crystal & symmetry & functional & result \\
\hline
Na2Co5O10 & C2/m & r2SCAN+U+rVV10 & maximum on-site magnetic moment 1.07 μB; magnetization 0.00 T; energy of the lowest non-ferromagnetic order relative to the ferromagnetic state -4 meV per magnetic atom \\
CuIr24O52 & C2/m & r²SCAN & maximum on-site magnetic moment 0.40 μB; magnetization 0.00 T; unsigned degree of spin polarisation at E_F 0.00 %; energy of the lowest non-ferromagnetic order relative to the ferromagnetic state -11 meV per magnetic atom \\